Computed values

Crystal; Theory; Remark; Result
dissociation of adsorbed CH3CCH into adsorbed CH3CC and H on Mo(111); harmonic transition-state theory on r²SCAN+rVV10//rev-vdW-DF2; the same calculation in rev-vdW-DF2 missed its lab check on barriers; "log10 kf(200 °C) in s⁻¹ 8.4; log10 kf(300 °C) in s⁻¹ 9.3; log10 kf(400 °C) in s⁻¹ 9.9; lg(k_rev/s⁻¹) at 300 °C, site-normalised, unit coverages 4.6; log10 of the reactive sticking coefficient at 300 °C 0.0"
step SiF* + H* → HF* + Si* on the (111) facet of Rh; harmonic transition-state theory on rev-vdW-DF2; this method missed its lab check on barriers; "log₁₀(k1/s⁻¹), forward step, per site with θ = 1 for each adsorbed reactant, T = 200 °C -10.5; log₁₀(k1/s⁻¹), forward step, per site with θ = 1 for each adsorbed reactant, T = 300 °C -6.3; log₁₀(k1/s⁻¹), forward step, per site with θ = 1 for each adsorbed reactant, T = 400 °C -3.3; lg(k_rev/s⁻¹) at 300 °C, site-normalised, unit coverages 9.5"
Si(CH3)3(OH)* → Si(CH3)3* + OH* on Ru(0001); harmonic transition-state theory on optB88-vdW//rev-vdW-DF2; the same calculation in rev-vdW-DF2 missed its lab check on barriers; "log10 kf(200 °C) in s⁻¹ 0.0; log10 kf(300 °C) in s⁻¹ 2.1; log10 kf(400 °C) in s⁻¹ 3.5; lg(k_rev/s⁻¹) at 300 °C, site-normalised, unit coverages 5.2; log10 of the reactive sticking coefficient at 300 °C -6.2"
decomposition of surface-bound O2 to 2 surface-bound oxygen atoms on the Cu(111) facet; harmonic transition-state theory on r²SCAN+rVV10//rev-vdW-DF2; the same calculation in rev-vdW-DF2 missed its lab check on barriers; "log10 kf(200 °C) in s⁻¹ 12.0; log10 kf(300 °C) in s⁻¹ 12.2; log10 kf(400 °C) in s⁻¹ 12.4; lg(k_rev/s⁻¹) at 300 °C, site-normalised, unit coverages -11.7; log10 of the reactive sticking coefficient at 300 °C 0.0"
the reaction CHCHCC(C)O* + O* → CCHCC(C)O* + OH* on Ir(211); harmonic transition-state theory on r²SCAN+rVV10//rev-vdW-DF2; the same calculation in rev-vdW-DF2 missed its lab check on barriers; "log₁₀(k1/s⁻¹), forward step, per site with θ = 1 for each adsorbed reactant, T = 200 °C -7.2; log₁₀(k1/s⁻¹), forward step, per site with θ = 1 for each adsorbed reactant, T = 300 °C -3.7; log₁₀(k1/s⁻¹), forward step, per site with θ = 1 for each adsorbed reactant, T = 400 °C -1.3; lg(k_rev/s⁻¹) at 300 °C, site-normalised, unit coverages -2.3"
reaction TiF4* + Si* → TiF3* + SiF* on Si-terminated C54-TiSi2(111); harmonic transition-state theory on r²SCAN+rVV10//rev-vdW-DF2; "the same calculation in rev-vdW-DF2 missed its lab check on barriers; the surface itself rearranges; the saddle is only one stage's, and another may be higher; DFT didn't follow the whole path"; "log₁₀(k1/s⁻¹), forward step, per site with θ = 1 for each adsorbed reactant, T = 200 °C 7.4; log₁₀(k1/s⁻¹), forward step, per site with θ = 1 for each adsorbed reactant, T = 300 °C 8.2; log₁₀(k1/s⁻¹), forward step, per site with θ = 1 for each adsorbed reactant, T = 400 °C 8.8"
the reaction CH2CCH* → CH2* + CHC* on Si-terminated IrSi(011) (axes b < a < c); harmonic transition-state theory on RPBE//rev-vdW-DF2; -; "log10 kf(200 °C) in s⁻¹ 0.1; log10 kf(300 °C) in s⁻¹ 2.5; log10 kf(400 °C) in s⁻¹ 4.1; lg(k_rev/s⁻¹) at 300 °C, site-normalised, unit coverages 5.6"